First-principles data

O vacancy in the interfacial region of orthorhombic HfO2(100) on amorphous SiO2, 5.8 Å into orthorhombic HfO2 from interface 1, site bonded to 3 Hf by HSE (remark: one site in one model) => net spin magnetic moment in charge state 0 0.00 μB, minimum hafnium–hafnium separation across the vacancy in the 0 charge state 3.40 angstrom
wurtzite aluminum nitride, aluminum-on-nitrogen antisite, net spin moment: 2 μB for charge +2, 3 μB for charge +1 by HSE06 + one-dimensional multiphonon theory (remark: other routes probably dominate; such values missed their lab check badly, and real capture can be far faster) => direct nonradiative multiphonon electron capture cross section at room temperature, initial charge state +2 5.3e-20 cm², direct nonradiative multiphonon electron capture cross section at T = 150 K, initial charge state +2 4.3e-20 cm², direct nonradiative multiphonon electron capture cross section at T = 450 K, initial charge state +2 1e-19 cm², nonradiative electron capture coefficient at room temperature, direct multiphonon emission, for a center initially in charge state +2 1.1e-12 cm³/s, apparent activation energy for thermally activated electron capture, from σn(T) near 300 K, capture at charge +2 0.03 eV
silicon dangling bond with two Si neighbors and one O neighbor, near the interface between Si(001) and HfSiO4, 0.6 Å into the Si from interface 2, the lower (001) face of Si against HfSiO4, total charge 0, reaction: Si-H + H′2 → Si-H′ + HH′ by RPBE (remark: one path at one site in one model; the same calculation in HSE06 missed its lab check) => relative energy of the initial configuration (zero: neutral passivated defect alone + gaseous H2) 0.57 eV, transition-state energy ETS referenced to the isolated neutral passivated dangling bond and H2(g) 2.47 eV, E_final − [E(isolated neutral passivated site) + E(H2, gas)] 0.48 eV
(110) surface of tungsten with one adatom, reaction W(CO)2* → W(CO)2(g) at the added W atom (originally bonded to 4 W), A = 1.77 nm² per surface cell by rev-vdW-DF2//r2SCAN+rVV10 (remark: not checked against measurements; a state may be metastable) => desorption energy of the volatile etch product 8.02 eV
the reaction RuO(EtCp)* → Ru(EtCp)* + O* on Ru(10-15) precovered with 11.8 O per nm², 1.35 nm² cell by rev-vdW-DF2 (remark: this method missed its lab check on clean surfaces' barriers; the layer rearranges into a higher form than its reference, and a lower one may exist; the search may have missed a lower arrangement of the layer; it binds differently on the clean surface) => ETS(covered) − ETS(clean), both relative to the gas phase 3.34 eV
CoCl on the Co/Si-terminated CoSi(100) surface at an initial Si adatom coverage of 13.7 nm⁻², lateral cell area: 1.17 nm² by rev-vdW-DF2 (remark: this method missed its lab check on clean surfaces; the surface itself rearranges; the layer rearranges into a higher form than its reference, and a lower one may exist) => formation energy w.r.t. Co(s) + HCl(g) + H2(g) -1.66 eV, shift in adsorption energy vs. the clean surface (positive if weaker) -0.83 eV
GaP (F-43m), Si on Ga's site at the P core of the 30° Shockley partial, Burgers vector 1/6⟨112⟩, line along ⟨110⟩, glide plane (111), core structure: glide set, with its core atoms paired along the line, one defect per 15.4 Å of line by HSE06 on r2SCAN geometries (remark: the same calculation in r2SCAN missed its lab check in Si; the core shifts or is rebuilt, so it depends on the defects' spacing; includes the potential of a charged line, which depends on the cell) => defect–dislocation interaction energy at EF = Eg/2 above the VBM, attraction counted as positive, charge -1 at the core and +1 in bulk 0.27 eV, defect–dislocation interaction energy at defect charge q = +1, with attraction counted as positive 0.09 eV
beta-Si3N4 (P63/m), Hf on Si's site next to P on Si's site, charge -1 by r²SCAN (remark: such values missed their lab check) => N 1s binding energy shift relative to defect-free bulk in the initial-state approximation (single atom 1.1 Å from the defect centre) -0.50 eV, N 1s binding energy shift relative to defect-free bulk in the initial-state approximation (single atom 1.9 Å from the defect centre) -1.28 eV, N 1s binding-energy shift from the defect-free crystal in the initial-state approximation (average of 2 atoms 2.2 Å from the defect center) -0.29 eV, Si 2p binding energy shift relative to defect-free bulk in the initial-state approximation (single atom 2.8 Å from the defect centre) -0.63 eV, Si 2p binding-energy shift from the defect-free crystal in the initial-state approximation (average of 2 atoms 3.0 Å from the defect center) -0.41 eV, Si 2p binding-energy shift from the defect-free crystal in the initial-state approximation (average of 2 atoms 3.2 Å from the defect center) -0.70 eV